Computed values

compound & symmetry & system & theory & result \\
\hline
Ga₂Cu₂La & I4/mmm, no. 139 & - & r2SCAN meta-GGA & average volume per atom 18.4 Å3/atom \\
WO2Br2 & Fmm2 & - & r²SCAN+rVV10 & computed minimum direct band gap 1.84 eV \\
PI₃ & P2₁3, no. 198 & - & HSE06+D3 & net magnetic moment μ 0.00 μB/atom \\
BiNa₃O₃ & P1̄, no. 2 & - & DFT (PBE) & average volume per atom 17.7 Å3/atom \\
YAgTe₂ & P3m1, no. 156 & - & r²SCAN+rVV10 & average volume per atom 31.3 Å3/atom \\
MgLiN & F4̄3m, no. 216 & without spin polarization & r2SCAN meta-GGA & average volume per atom 10.2 Å3/atom \\
MoVN₂ & P6̄m2, no. 187 & - & DFT (PBE) & average volume per atom 9.4 Å3/atom \\
VLaO₄ & I4₁/a, no. 88 & without spin polarization & r2SCAN meta-GGA & formation enthalpy -3.27 eV/atom \\